Calculated properties

When the (010) face of orthorhombic PtGe (7.4 Å thick layer) is calculated with DFT-PBEsol, the mean distance to the closest neighbouring atom is 2.462 Å, the film thickness measured between the outermost atomic centers is 5.708 Å and the shortest interatomic distance d<sub>min</sub> is 2.434 Å.

When a sheet of HfZrP2ICl is calculated with DFT-PBEsol, the mean distance to the closest neighbouring atom is 2.598 Å, the geometric thickness (center to center of the outermost atoms) is 3.666 Å, the lattice constant a is 7.518 Å, the b-axis length is 7.670 Å, the mean nearest-neighbour (NN) distance of chlorine for a coordination number of 3 is 2.708 Å and the mean nearest-neighbour (NN) distance of iodine for a coordination number of 3 is 3.025 Å.

We ran DFT-PBEsol on a film with its surfaces parallel to the (110) planes of Li (~10 Å thick, outermost Li replaced by Na) and found that its mean distance to the closest neighbouring atom is 2.947 Å, its geometric thickness (center to center of the outermost atoms) is 7.889 Å and its first-neighbor distance from a substitutional site to the film's host atoms is 3.255 Å.

When a 2D sheet of GeSb<sub>2</sub>SeTe<sub>3</sub> [R3m] (2L) is calculated with rev-vdW-DF2, the mean distance to the closest neighbouring atom is 2.951 Å, the geometric thickness (center to center of the outermost atoms) is 24.52 Å and the mean interlayer spacing ⟨d⟩ is 13.71 Å.

When the (010) face of Nb<sub>6</sub>AsP<sub>5</sub> [Imm2] (15.1 Å thick layer) is calculated with DFT-PBEsol, the mean distance to the closest neighbouring atom is 2.493 Å, the film thickness measured between the outermost atomic centers is 13.38 Å and the shortest interatomic distance d<sub>min</sub> is 2.428 Å.

We ran DFT-PBEsol on the (010) face of La<sub>2</sub>PtAu [Amm2] (5.9 Å thick layer) and found that its mean distance to the closest neighbouring atom is 2.928 Å, its film thickness measured between the outermost atomic centers is 3.869 Å and its shortest interatomic distance d<sub>min</sub> is 2.795 Å.

We ran DFT-PBEsol on the (10-10) face of Cr<sub>2</sub>GaC MAX phase [P6<sub>3</sub>/mmc] (12.3 Å thick layer) and found that its mean distance to the closest neighbouring atom is 2.095 Å, its film thickness measured between the outermost atomic centers is 11.43 Å and its shortest interatomic distance d<sub>min</sub> is 1.918 Å.

We ran PBE+D3(BJ) on a sheet of HfSSe [Cm] (2 layers) and found that its mean distance to the closest neighbouring atom is 2.576 Å, its geometric thickness (center to center of the outermost atoms) is 9.229 Å and its mean interlayer spacing ⟨d⟩ is 5.984 Å.

We ran DFT (LDA) on a film with its surfaces parallel to the (110) planes of CdO (~14 Å thick, outermost Cd replaced by Ni) and found that its mean distance to the closest neighbouring atom is 2.036 Å, its geometric thickness (center to center of the outermost atoms) is 11.44 Å and its first-neighbor distance from a substitutional site to the film's host atoms is 1.811 Å.

When the (10-10) surface of Ti3CN2 [P-3m1] (5.2 Å film) is calculated with DFT-PBE, the mean distance to the closest neighbouring atom is 1.936 Å, the film thickness measured between the outermost atomic centers is 4.018 Å and the shortest interatomic distance d<sub>min</sub> is 1.903 Å.

We ran DFT-PBE on the (100) face of HfTiGe<sub>2</sub>Si<sub>2</sub> [C2] (4.4 Å thick layer) and found that its mean distance to the closest neighbouring atom is 2.522 Å, its film thickness measured between the outermost atomic centers is 4.192 Å and its shortest interatomic distance d<sub>min</sub> is 2.451 Å.

When the (110) face of ZrNbCN [P4/mmm] (6.9 Å thick layer) is calculated with DFT-PBE, the mean distance to the closest neighbouring atom is 2.203 Å, the film thickness measured between the outermost atomic centers is 4.745 Å and the shortest interatomic distance d<sub>min</sub> is 2.064 Å.

When the (11-20) face of InScZnO<sub>4</sub> [R3m] (6.8 Å thick layer) is calculated with DFT-PBEsol, the mean distance to the closest neighbouring atom is 1.971 Å, the film thickness measured between the outermost atomic centers is 5.258 Å and the shortest interatomic distance d<sub>min</sub> is 1.880 Å.

We ran DFT-PBEsol on SiGeO<sub>4</sub> [P1] (remark: doubtful) and found that its mean distance to the closest neighbouring atom is 1.655 Å, its cell length c is 7.280 Å and its mean nearest-neighbour (NN) distance of germanium for a coordination number of 4 is 1.747 Å.

We ran DFT-PBEsol on a film with its surfaces parallel to the (110) planes of PtNiZn<sub>2</sub> (~9 Å slab cut parallel to {101} of the tetragonal parent structure, with Co occupying the outermost Ni sites) and found that its mean distance to the closest neighbouring atom is 2.517 Å, its geometric thickness (center to center of the outermost atoms) is 6.720 Å and its first-neighbor distance from a substitutional site to the film's host atoms is 2.456 Å.

We ran DFT-PBE on the (001) face of eta-AuSn<sub>4</sub> [Ccce] (9.8 Å thick layer) and found that its mean distance to the closest neighbouring atom is 2.827 Å, its film thickness measured between the outermost atomic centers is 8.848 Å and its shortest interatomic distance d<sub>min</sub> is 2.769 Å.

When the (100) face of BaSrZr<sub>2</sub>O<sub>6</sub> [I-42m] (11.6 Å thick layer) is calculated with DFT-PBEsol, the mean distance to the closest neighbouring atom is 2.137 Å, the film thickness measured between the outermost atomic centers is 10.68 Å and the shortest interatomic distance d<sub>min</sub> is 1.922 Å.

We ran DFT (LDA) on the (001) face of CuS [Cmcm] (13.2 Å thick layer) and found that its mean distance to the closest neighbouring atom is 2.167 Å, its film thickness measured between the outermost atomic centers is 10.55 Å and its shortest interatomic distance d<sub>min</sub> is 2.127 Å.

When the (10-10) face of alpha-AgGaO<sub>2</sub> (4.3 Å thick layer) is calculated with DFT-PBEsol, the mean distance to the closest neighbouring atom is 1.967 Å, the film thickness measured between the outermost atomic centers is 3.454 Å and the shortest interatomic distance d<sub>min</sub> is 1.889 Å.

When the (100) face of MgTiO<sub>3</sub> [C2/m] (19.0 Å thick layer) is calculated with DFT-PBE, the mean distance to the closest neighbouring atom is 1.871 Å, the film thickness measured between the outermost atomic centers is 18.88 Å and the shortest interatomic distance d<sub>min</sub> is 1.769 Å.

When a 2D sheet of Hf<sub>2</sub>Sn<sub>2</sub>Te<sub>3</sub>SSe<sub>4</sub> is calculated with DFT-PBE, the mean distance to the closest neighbouring atom is 2.711 Å, the geometric thickness (center to center of the outermost atoms) is 3.427 Å, the lattice constant a is 7.624 Å, the b-axis length is 13.95 Å, the mean nearest-neighbour (NN) distance of sulfur for a coordination number of 3 is 2.600 Å and the mean nearest-neighbour (NN) distance of tellurium for a coordination number of 3 is 2.962 Å.

We ran DFT-PBE on the (11-20) face of YAlO<sub>3</sub> [R-3c] (8.0 Å thick layer) and found that its mean distance to the closest neighbouring atom is 1.945 Å, its film thickness measured between the outermost atomic centers is 7.201 Å and its shortest interatomic distance d<sub>min</sub> is 1.836 Å.

We ran DFT-PBEsol on the (0001) face of Rh<sub>3</sub>Si<sub>2</sub> [P-3m1] (5.0 Å thick layer) and found that its mean distance to the closest neighbouring atom is 2.383 Å, its film thickness measured between the outermost atomic centers is 3.073 Å and its shortest interatomic distance d<sub>min</sub> is 2.360 Å.

We ran DFT-PBE on the (100) face of DyCoSi [Pnma] (3.5 Å thick layer) and found that its mean distance to the closest neighbouring atom is 2.345 Å, its film thickness measured between the outermost atomic centers is 2.048 Å and its shortest interatomic distance d<sub>min</sub> is 2.273 Å.